First-principles data

| Compound | Symmetry | Case | Method | Result |
|---|---|---|---|---|
| Ta<sub>3</sub>In<sub>2</sub>Cl<sub>9</sub> | C2/m | - | r²SCAN+rVV10 | volume 24.7 Å³/atom |
| SnCaBa | P4/nmm | - | r²SCAN | density 4.20 g/cm³; cohesive energy 3.28 eV/atom |
| CdKP | P4/nmm | - | r²SCAN+rVV10 | formation energy -0.48 eV/atom |
| CuNa<sub>3</sub>O<sub>2</sub> | Ibam | no spin | PBE | density 3.22 g/cm³; cohesive energy 3.27 eV/atom |